Calculated properties

Al(dmap)(CH3)2 adsorbed on Al/Cu-terminated θ-CuAl2(101) (dmap: 1-dimethylamino-2-propoxide) was studied in optB88-vdW//rev-vdW-DF2 (remark: the same calculation in rev-vdW-DF2 missed its lab check on binding energies), where its ΔG of adsorption at 200 °C and a pressure of 10 Pa, harmonic adsorbate model equals -0.18 eV, its ΔG of adsorption at 300 °C and a pressure of 10 Pa, harmonic adsorbate model equals 0.10 eV and its ΔG of adsorption at 400 °C and a pressure of 10 Pa, harmonic adsorbate model equals 0.37 eV.
Ni(EtCp)2 adsorbed on Al-terminated NiAl(100) was studied in r2SCAN+rVV10//rev-vdW-DF2 (remark: the same calculation in rev-vdW-DF2 missed its lab check on binding energies), where its ΔG of adsorption at 200 °C and a pressure of 10 Pa, harmonic adsorbate model equals -0.58 eV, its ΔG of adsorption at 300 °C and a pressure of 10 Pa, harmonic adsorbate model equals -0.25 eV and its ΔG of adsorption at 400 °C and a pressure of 10 Pa, harmonic adsorbate model equals 0.08 eV.